First-principles data

| Formula | Space group | Method | Volume [Å³ per atom] |
|---|---|---|---|
| Li$_{2}$AgF$_{6}$ | P4$_{2}$/mnm, No. 136 | PBE0 | 11.5 |
| iron(II) iodide | C2/m, No. 12 | r²SCAN+U+rVV10 | 32.3 |
| Rh2Pd3Bi4 | P21/m | r²SCAN+rVV10 | 20.3 |
| Na2VI4 | I41/amd | r²SCAN+U+rVV10 | 33.9 |